Zr₂HfN₃ (space group P-6m2, No. 187), neutral zirconium monovacancy (site 2 of 3), 48-atom cell, from the pure elements by PET-OMAD-S (machine-learned potential) -> E_form 5.27 eV
AlInS₃ (space group C2/m, No. 12), nanosheet, 2 layers by PBEsol+D3(BJ) -> IP 6.85 eV
Al₆Co₅Ru (space group Cmmm, No. 65), nickel substitutional on cobalt (site 3 of 3), 10% Ni by DFT-PBEsol -> near-Fermi-level density of states (DOS, window half-width ≈ 0.4 eV) 0.397 states/eV per atom
ordered PtS₀.₂₅Se₀.₅Te₁.₂₅ (space group P3m1, No. 156), neutral platinum monovacancy (site 2 of 4), 36-atom cell by r2SCAN+rVV10 (remark: doubtful: the average over energy may be far from the value at the Fermi level itself, and can even change the other way) -> near-Fermi-level density of states (DOS, window half-width ≈ 0.4 eV) 0.319 states/eV per atom
ordered In₀.₅Ga₀.₅P₀.₇₅As₀.₂₅ (space group P1, No. 1), neutral antisite indium on the gallium sublattice (site 4 of 4), 32-atom cell by CAM-B3LYP -> theoretical width of the largest electronic gap close to EF 3.714 eV, theoretical gap between the highest occupied and lowest unoccupied levels 3.714 eV
ordered AgGaS₀.₅Se₁.₅(100) slab (space group C2, No. 5), 5.4 Å film by HISS -> theoretical electronic band gap 2.87 eV
Al4Se5S (space group Cm) by DFT-PBEsol (remark: doubtful: it relaxed to a cell whose proportions differ from the given one's by over 8%) -> effective mass of electrons 0.36 m0
D022 Pd₃Nb (space group I4/mmm, No. 139), hafnium substitutional on niobium, 1 in 9 by HSE12s -> near-Fermi-level density of states (DOS, window half-width ≈ 0.4 eV) 0.346 states/eV per atom
MoNbS₃Se, arsenic substitutional on selenium in a sheet, 1 in 6 by DFT-HSE06 (remark: doubtful) -> electron work function 5.97 eV
AgDyTe₂(001) slab (space group P-42₁m, No. 113), 4.7 Å film by DFT-r2SCAN (remark: doubtful: the cell isn't fully relaxed) -> magnetic moment per atom 1.24 μB per atom
ordered In₁.₅Al₀.₅NAs (space group Cm, No. 8), tin substitutional on indium (next to 1 N), 1 in 12 by mBEEF (remark: doubtful: it includes the strain energy of another functional's geometry) -> substitutional energy 0.29 eV
CsCrP2S7 (space group C2), Cl substituting for S (site 1 of 4), 1 in 28 by PBEsol+DMFT -> maximum dynamically screened moment of a d shell in the paramagnetic state 3.149 μB, largest instantaneous d-shell magnetic moment 3.344 μB